Simulation summary

When RbNaPuF₆ [P-31c, trigonal] is calculated with hybrid DFT (HSE06), the theoretical band gap is 3.97 eV.